Simulation summary

With DD-r2SCANH, we obtain for a neutral O vacancy (site 4 of 4) in MgCrP2O7 in C2 (33-atom cell) a computed largest eigenvalue gap in the neighborhood of the Fermi level of 5.749 eV, a computed HOMO-LUMO gap of 5.749 eV, a total spin moment m_s of the cell of 12 μ_B and a maximum spin magnetic moment on a single atom of 3.420 μ_B.
With PBEsol, we obtain for a neutral vacancy on the Al sublattice (site 4 of 4) in InGaAl₄As₆ in P3m1 (48-atom cell, chemical potentials of the pure elements) (remark: doubtful) a formation enthalpy of 3.49 eV.
With r2SCAN, we obtain for a Zr atom occupying a Ti lattice site in HfTiInN in P-3m1 (substituted fraction x = 1/8) a density of states within about 0.4 eV of the Fermi energy of 0.426 states/eV per atom.
With HSE06, we obtain for TiSi₂C₃(0 1 0) surface in Imm2 (9.6 Å thick layer) an E_vac − E_VBM of 6.05 eV.